Compound; Symmetry; System; Functional; Remark; Result
Ta2Co2AlSb; No. 122; -; r²SCAN; -; "average frequency weighted by the Ta partial VDOS 143 cm-1; average frequency weighted by the Co partial VDOS 251 cm-1; average frequency weighted by the Al partial VDOS 317 cm-1; average frequency weighted by the Sb partial VDOS 176 cm-1"
TbNiIn2; No. 63; -; r²SCAN; -; "square root of the a-axis mean-square displacement of Tb at 298 K 0.089 Å; root-mean-square displacement of terbium atoms along b at 298 K 0.088 Å; rms displacement of Tb along c at 298 K 0.089 Å; square root of the a-axis mean-square displacement of Ni at 298 K 0.084 Å; root-mean-square displacement of nickel atoms along b at 298 K 0.099 Å; rms displacement of Ni along c at 298 K 0.087 Å"
Mg2Si5N8; No. 9; -; r²SCAN; signs depend on the cell's orientation; "d11 coefficient -0.3 pC/N; d12 coefficient 0.7 pC/N; d13 coefficient 0.6 pC/N; d15 coefficient 0.3 pC/N; d24 coefficient 1.4 pC/N; d26 coefficient 0.2 pC/N"
TlTaWO6; Ima2; at 300 K; r²SCAN; -; "κ_ph 1.5 W m⁻¹ K⁻¹; isotopically pure lattice thermal conductivity 1.5 W m⁻¹ K⁻¹; κ_L at 100 nm grain size 1.5 W m⁻¹ K⁻¹; lattice component of thermal diffusivity 0.75 mm²/s; isochoric heat capacity Cv 2.04 MJ/(m³ K); heat-capacity-weighted anharmonic linewidth (% of frequency) 7.6"
Cu3Au-type Pt3Pb; -; free carriers (electrons); HSE06 with spin–orbit coupling; -; "Seebeck coefficient at 600 K and a carrier concentration of 1e+18 cm⁻³ 26 μV K⁻¹; Seebeck coefficient at 600 K and a carrier concentration of 1e+19 cm⁻³ 26 μV K⁻¹; Seebeck coefficient at 600 K and a carrier concentration of 1e+20 cm⁻³ 18 μV K⁻¹; Seebeck coefficient at 600 K and a carrier concentration of 1e+21 cm⁻³ -49 μV K⁻¹"
Ba6Fe8S15; No. 87; -; r²SCAN; -; "Ba root mean square displacement (1D RMSD) at 298 K 0.116 Å; Fe root mean square displacement (1D RMSD) at 298 K 0.103 Å; S root mean square displacement (1D RMSD) at 298 K 0.110 Å"
Ba4Zr3TiO12; No. 123; Ba 3d5/2; HSE; -; binding energy E_B (E_VBM = 0) 773.12 eV
RuPSe; No. 14; -; r²SCAN; -; "wavenumber ν̃ of the most intense IR line 315 cm-1; intensity of the strongest infrared line 578 km/mol; IR intensity summed over all modes 2073 km/mol; highest polar longitudinal optical phonon frequency 411 cm-1"
cubic perovskite caesium tin chloride; -; hole-type charge carriers; r2SCAN with spin–orbit coupling; The undoped crystal's own electrons and holes change the coefficient by 10 μV/K or more up to 10¹⁸ per cm³ at 900 K, and the second set's often at heavier doping and lower temperature too. Those values hang on the gap, and on giving electrons and holes the same relaxation time. r2SCAN usually makes a gap too narrow. HSE06 gives these bands a gap of 0.81 eV; "peak thermoelectric power factor per relaxation time at room temperature 1.0 ×10¹⁰ W/(m K² s); peak thermoelectric power factor per relaxation time at 600 K 2.9 ×10¹⁰ W/(m K² s); peak thermoelectric power factor per relaxation time at 900 K 5.6 ×10¹⁰ W/(m K² s)"
Ge(SeO3)2; No. 14; -; r²SCAN; -; "dν/dP of the highest-wavenumber mode -1.3 cm-1/GPa; Grüneisen parameter γ_i of the highest-wavenumber mode -0.06; lowest Grüneisen parameter among modes from 50 cm-1 upward -0.4; bulk modulus 39 GPa"
Bi2TeS2; No. 160; free carriers (electrons); r2SCAN with spin–orbit coupling; The undoped crystal's own electrons and holes change the coefficient by 10 μV/K or more up to 10¹⁹ per cm³ at 600 K and up to 10¹⁹ at 900 K, and the second set's often at heavier doping and lower temperature too. Those values hang on the gap, and on giving electrons and holes the same relaxation time. r2SCAN usually makes a gap too narrow. HSE06 gives these bands a gap of 0.31 eV; "maximum PF/τ at room temperature with a Seebeck coefficient of at least 100 μV/K in magnitude 1.5 ×10¹⁰ W/(m K² s); maximum PF/τ at 600 K with a Seebeck coefficient of at least 100 μV/K in magnitude 7.0 ×10¹⁰ W/(m K² s)"
RbSmO2; No. 166; -; r²SCAN; -; "Rb root mean square displacement (1D RMSD) at 0 K 0.048 Å; Sm root mean square displacement (1D RMSD) at 0 K 0.032 Å; O root mean square displacement (1D RMSD) at 0 K 0.059 Å"
Ca6Sn2NH; Fm-3m; -; r²SCAN; -; "Ca root mean square displacement (1D RMSD) at 0 K 0.055 Å; Sn root mean square displacement (1D RMSD) at 0 K 0.041 Å; N root mean square displacement (1D RMSD) at 0 K 0.058 Å; H root mean square displacement (1D RMSD) at 0 K 0.153 Å"
AuAsO4; C2/c; -; r²SCAN; -; average ħω_LO 69 meV
ZnMoN2; No. 186; -; r2SCAN with spin–orbit coupling; The undoped crystal's own electrons and holes change the coefficient by 10 μV/K or more up to 10¹⁹ per cm³ at 300 K, up to 10²⁰ at 600 K and up to 10²⁰ at 900 K, and the second set's often at heavier doping and lower temperature too. Those values, of which some even have their sign reversed, hang on the gap, and on giving electrons and holes the same relaxation time. r2SCAN usually makes a gap too narrow. HSE06 gives these bands a gap of 0.53 eV; "intrinsic conductivity normalised by the relaxation time τ at room temperature 0.63 ×10¹⁸ per Ω m s; intrinsic conductivity normalised by the relaxation time τ at 600 K 3.0 ×10¹⁸ per Ω m s; intrinsic conductivity normalised by the relaxation time τ at 900 K 6.6 ×10¹⁸ per Ω m s"
Pt6Si5; No. 11; -; GGA-PBEsol; -; "critical temperature T_c (Coulomb pseudopotential μ* = 0.10) 0.00 K; critical temperature T_c (Coulomb pseudopotential μ* = 0.16) 0.00 K"